DFT results

Calculations on the (110) Au surface (space group Im-3m) (9.3 Å film) with PW91 yield a density of states within about 0.2 eV of the Fermi level of 0.315 states/eV per atom. With LDA, we obtain for AlCo2 (space group P-3m1) a density of states within about 0.2 eV of the Fermi level of 1.078 states/eV per atom, a spin polarisation near the Fermi level of -53.11 % and a largest spin moment on one atom of 1.711 μB. With LDA, we obtain for a two-dimensional (2D) nanosheet of SnZrS2Se2 (space group Pm) (1 layer) a density of states within about 0.2 eV of the Fermi level of 0.197 states/eV per atom. Calculations on the (101) Co2B surface (space group I4/mcm) (6.5 Å film) with PBE yield a density of states within about 0.2 eV of the Fermi level of 1.219 states/eV per atom, a spin polarisation near the Fermi level of -59.60 % and a largest spin moment on one atom of 1.303 μB.